Calculated properties

According to r2SCAN+rVV10, O_ad on free-standing ML 2H-MoSe2 (remark: the same atoms are lower as another defect; not checked against measurements) has a binding energy of the free neutral atom to the sheet (positive if bound) of 2.52 eV.

According to r2SCAN+rVV10, atomic gold adsorbed on suspended monolayer 2H-MoS2 subjected to 2% equibiaxial tension (remark: not checked against measurements) has a binding energy of the free neutral atom to the sheet (positive if bound) of 1.06 eV.

At the HSE06 hybrid DFT level, Mo_ad on free-standing ML 2H-WS2 (remark: the same atoms are lower as another defect; not checked against measurements) shows a binding energy of the free neutral atom to the sheet (positive if bound) of 0.36 eV.

At the rev-vdW-DF2 level, an adatom of C on free-standing monolayer 2H-WSe2 (remark: the same atoms are lower as another defect; not checked against measurements) shows a binding energy of the free neutral atom to the sheet (positive if bound) of 1.85 eV.

According to r2SCAN+rVV10, Bi_ad on free-standing ML 2H-MoTe2 (remark: not checked against measurements) has a binding energy of the free neutral atom to the sheet (positive if bound) of 0.37 eV.

According to r2SCAN+rVV10, interstitial C inside the layer of free-standing monolayer InSe (remark: the same atoms are lower as another defect; not checked against measurements) has a binding energy of the free neutral atom to the sheet (positive if bound) of 3.01 eV.